Computed values

Compound	Symmetry	System	Functional	Remark	Surface energy [J/m²]
(010) VMo4 surface	C2/m	slab thickness = 6.6 Å	DFT (r2SCAN)	-	3.2
(100) HgSe surface	Pmmn	slab thickness = 10.8 Å	DFT-LDA	doubtful: it includes the strain energy of another functional's geometry	0.3
(0001) SnNi2Se3 surface	P-3m1	slab thickness = 15.2 Å	WC	doubtful: it includes the strain energy of another functional's geometry	0.4
(001) V2MoGe6 surface	C222	slab thickness = 6.6 Å	LDA+SOC	doubtful: it includes the strain energy of another functional's geometry	1.9
(11-20) Ta3WC3 surface	R3m	slab thickness = 6.1 Å	r2SCAN+SOC	doubtful: it includes the strain energy of another functional's geometry	3.4
(010) CuAlSSe surface	Cc	slab thickness = 3.8 Å	hybrid DFT (HSE06)	-	0.4
(111) AuGa2 surface	Fm-3m	slab thickness = 7.0 Å	r2SCAN+rVV10	doubtful: it includes the strain energy of another functional's geometry	0.9
(001) CuIn4 surface	P4/nbm	slab thickness = 17.3 Å	HSEsol	doubtful: it includes the strain energy of another functional's geometry	0.5
(100) YTe2 surface	P4/nmm	slab thickness = 6.6 Å	HSE12s	doubtful: it includes the strain energy of another functional's geometry	0.7
(100) Pd5Se4 surface	P21/c	slab thickness = 12.9 Å	hybrid DFT (HSE06)	doubtful: it includes the strain energy of another functional's geometry	0.8
(100) SrAuGa2Sn surface	Imm2	slab thickness = 6.5 Å	mBEEF	doubtful: it includes the strain energy of another functional's geometry	0.8
Hf3RhCo2	Cmmm	(100) surface, 9.0 Å film	MACE-MPA-0 (machine-learned potential)	-	1.5